We ran r2SCAN+rVV10//rev-vdW-DF2 on the reaction Mo(acac)3(g) + 9/2 O2(g) → Mo(s) + 15 CO(g) + 21/2 H2(g) (acac: acetylacetonate) (remark: this method missed its lab check, putting depositions too far uphill) and found that its E_elec(products) − E_elec(reactants) is 6.56 eV, its Gibbs free energy of reaction at 200 °C and 1 bar partial pressure of each gas is -10.04 eV, its Gibbs free energy of reaction at 300 °C and 1 bar partial pressure of each gas is -12.89 eV and its Gibbs free energy of reaction at 400 °C and 1 bar partial pressure of each gas is -15.76 eV.
We ran rev-vdW-DF2 on the reaction Ru(CH2CHCHCH2)(PhEt)(g) + 14/5 N2H4(g) → Ru(s) + 4/5 PhEt(g) + 28/5 HCN(g) + 34/5 H2(g) (PhEt: ethylbenzene) (remark: this method missed its lab check, putting depositions too far uphill) and found that its E_elec(products) − E_elec(reactants) is 5.59 eV, its Gibbs free energy of reaction at 200 °C and 1 bar partial pressure of each gas is -2.60 eV, its Gibbs free energy of reaction at 300 °C and 1 bar partial pressure of each gas is -3.93 eV and its Gibbs free energy of reaction at 400 °C and 1 bar partial pressure of each gas is -5.27 eV.